Simulation summary

r2SCAN+rVV10 with HSE06 band edges predicts that Pnma TiSi(210)/P2/c ZnWO₄(010) (remark: this method failed a lab check: a barrier's change between two metals on one substrate) has a Schottky barrier to the conduction band of 0.33 eV and a Schottky barrier to the valence band of 4.02 eV.